compound & symmetry & system & theory & remark & highest optical phonon frequency at Γ [1/cm] \\
\hline
Mg3N2 & P63/mmc & -0.75% biaxial strain in the (0001) plane & HSE06 & without LO-TO splitting & 688 \\
orthorhombic Ru3Ni2 & Cmmm & - & r2SCAN & without LO-TO splitting & 322 \\